Calculated properties

HfSiC2 in P63mc, +1.5% biaxial strain in the (0001) plane, other dimensions held
functional: PBE
lowest optical phonon at the zone centre (negative if imaginary): 34.51 cm⁻¹

PSeS in C2/m
functional: PET-OMat-S+D3(BJ) (machine-learned potential)
lowest optical phonon at the zone centre (negative if imaginary): -214.2 cm⁻¹

AlScAs<sub>2</sub> in P3m1
functional: LDA
lowest optical phonon at the zone centre (negative if imaginary): 48.37 cm⁻¹

AuNaSe in P4/nmm
functional: PBEsol
lowest optical phonon at the zone centre (negative if imaginary): -91.79 cm⁻¹

3C-silicon carbide, -3% equibiaxial strain in (001)
functional: PBE
lowest optical phonon at the zone centre (negative if imaginary): 805.2 cm⁻¹

Pb2SeTe in R-3m, -1% biaxial strain in the (0001) plane
functional: GFN1-xTB (tight binding)
lowest optical phonon at the zone centre (negative if imaginary): -45.54 cm⁻¹

NiCuPt in F-43m
functional: PET-OMat-S (machine-learned potential)
lowest optical phonon at the zone centre (negative if imaginary): 139.6 cm⁻¹

Zr<sub>2</sub>Ag in I4/mmm
functional: SevenNet-0 (machine-learned potential)
lowest optical phonon at the zone centre (negative if imaginary): 92.69 cm⁻¹

PtCo<sub>10</sub>Fe<sub>3</sub> in P3m1
functional: EAM (force field)
lowest optical phonon at the zone centre (negative if imaginary): 25.97 cm⁻¹

Sr2ZnN2 in I4/mmm, -1% biaxial strain in the (001) plane
functional: PET-MAD-S 1.6 (machine-learned potential)
lowest optical phonon at the zone centre (negative if imaginary): 118.0 cm⁻¹

Bi<sub>3</sub>Nb<sub>2</sub>Ta in Cm
functional: PBE
lowest optical phonon at the zone centre (negative if imaginary): 53.54 cm⁻¹

Rb2PbSnI6 in P4/mmm
functional: PBE
lowest optical phonon at the zone centre (negative if imaginary): -35.24 cm⁻¹

zinc selenide (ZnSe) in P4/nmm
functional: PBE+D3(BJ)
lowest optical phonon at the zone centre (negative if imaginary): 82.91 cm⁻¹
mean electronic relative permittivity: 7.686
expt.: ZnSe (F-43m): electronic permittivity 5.7

WHfC in P3m1
functional: PBEsol
lowest optical phonon at the zone centre (negative if imaginary): 118.1 cm⁻¹

B12PbGe in P4/mmm
functional: PET-MAD-S 1.6 (machine-learned potential)
lowest optical phonon at the zone centre (negative if imaginary): -142.2 cm⁻¹

BiSbS<sub>2</sub>I<sub>2</sub> in Pmn2<sub>1</sub>, ε = +1.5% along [100], all other strain components zero
functional: SevenNet-0+D3(BJ) (machine-learned potential)
lowest optical phonon at the zone centre (negative if imaginary): 24.65 cm⁻¹

SnSi<sub>5</sub>C<sub>6</sub> in P3m1
functional: GFN1-xTB (tight binding)
lowest optical phonon at the zone centre (negative if imaginary): 80.09 cm⁻¹

ordered InP<sub>0.8</sub>Sb<sub>0.2</sub> in I-4
functional: MACE-MPA-0 (machine-learned potential)
lowest optical phonon at the zone centre (negative if imaginary): 62.76 cm⁻¹

PdBi<sub>2</sub> in I4/mmm, -1.2% equibiaxial strain in (001)
functional: LDA
lowest optical phonon at the zone centre (negative if imaginary): 47.89 cm⁻¹

YGaS2H2 in Pmm2
functional: PET-MAD-S 1.6 (machine-learned potential)
lowest optical phonon at the zone centre (negative if imaginary): -619.0 cm⁻¹

titanium monosilicide (TiSi) in Cmmm, uniaxial strain ε = +1.6% along [001]
functional: PBEsol
lowest optical phonon at the zone centre (negative if imaginary): 139.5 cm⁻¹

Hf<sub>2</sub>PbCaO<sub>6</sub> in Amm2
functional: MACE-MPA-0 (machine-learned potential)
lowest optical phonon at the zone centre (negative if imaginary): -30.48 cm⁻¹

ordered Ba<sub>2</sub>Mg<sub>0.5</sub>Cd<sub>0.5</sub>Sn in R-3m
functional: SevenNet-0 (machine-learned potential)
lowest optical phonon at the zone centre (negative if imaginary): 27.78 cm⁻¹

Na3NbO8 in I-42m
functional: PBE
lowest optical phonon at the zone centre (negative if imaginary): -48.79 cm⁻¹
mean electronic relative permittivity: 2.785
long-wavelength refractive index (mean over directions): 1.669
birefringence (extraordinary less ordinary index): 0.032